Computed values

compound & symmetry & method & remark & E$_f$ [eV per atom] & experimental value \\
\hline
Lu$_2$AsTe & R3m & SCAN+rVV10 & - & -1.4 & - \\
Ru$_3$CuAl$_4$ & P4/mmm & LDA & doubtful: it includes the strain energy of another functional's geometry & -0.6 & - \\
Y2Co2RhGe & C2/m & HSE06 & - & -0.4 & - \\
NbIrAgPt & Pmmm & vdW-DF3-opt2 & - & -0.2 & - \\
Pd3In2Ge & P6/mmm & OFR2 & - & -0.3 & - \\
SrMgAl & P4/nmm & HSE06 & - & -0.2 & - \\
Y2RuSi & Amm2 & r2SCAN & - & -0.7 & - \\
Cs3KAu2P2 & Pm & r2SCAN+D3(BJ)-ATM & - & -0.6 & - \\
BiSb$_3$S$_4$O$_4$ & Amm2 & SOGGA & - & -0.8 & - \\
Li$_2$PdH$_4$ & I4/mmm & PBEsol & - & -0.4 & - \\
ZrPdAg2 & I4/mmm & r2SCAN & - & -0.3 & - \\
Sn$_2$Pb$_5$Si & R3m & LDA & - & 0.3 & - \\
BaNi$_3$ & R$\bar{3}$m & PBEsol & - & 0.0 & - \\
TiRuAl2 & Fm-3m & PET-OMat-S (machine-learned potential) & - & -0.5 & - \\
Sr$_2$LuAgF$_8$ & I4/mmm & WC & - & -3.4 & - \\
HfZrSnC & P63mc & MACE-MPA-0 (machine-learned potential) & - & -0.8 & - \\
InGeTe & R$\bar{3}$m & rev-vdW-DF2 & doubtful: it includes the strain energy of another functional's geometry & -0.2 & - \\
CrP$_4$ & Immm & vdW-DF-cx & doubtful: it includes the strain energy of another functional's geometry & 0.1 & - \\
BaMgW2O8 & I-4m2 & PBEsol & - & -2.4 & - \\
Au2Ag5 & C2/m & OFR2 & doubtful: it includes the strain energy of another functional's geometry & 0.0 & - \\
Ti$_4$NbCo$_5$ & P4/mmm & r2SCAN & doubtful: it includes the strain energy of another functional's geometry & -0.3 & - \\
CdSn$_2$I$_3$Br$_3$ & Cm & r2SCAN+rVV10 & - & -1.0 & - \\
Zn$_3$CdSb$_4$P$_4$ & P1 & r2SCAN+SOC & - & 0.0 & - \\
CaZnSi$_2$ & R$\bar{3}$m & AM05 & - & -0.1 & - \\
SnS$_2$ & Pa$\bar{3}$ & r2SCAN & - & -0.2 & SnS2 (P-3m1): formation enthalpy -153.6 kJ/mol (298 K) \\
BaLaGa$_2$Ge$_2$ & P$\bar{3}$m1 & SCAN+rVV10 & doubtful: it includes the strain energy of another functional's geometry & -0.7 & - \\
ScHf$_3$Zr$_2$ & P$\bar{6}$2m & r2SCAN+SOC & - & 0.0 & - \\
Hg$_2$Cd$_2$Se$_3$Te & P$\bar{4}$m2 & LDA & - & -0.3 & - \\
BeZn$_4$Se$_5$ & I$\bar{4}$ & MS2 & doubtful: it includes the strain energy of another functional's geometry & -0.7 & - \\
TaVMoRu & F$\bar{4}$3m & RPA@r2SCAN & - & -0.3 & - \\
Mg$_2$AlGa$_3$O$_8$ & Cm & WC & doubtful: it includes the strain energy of another functional's geometry & -2.4 & - \\
TaVN & P31m & r2SCAN & - & -1.0 & - \\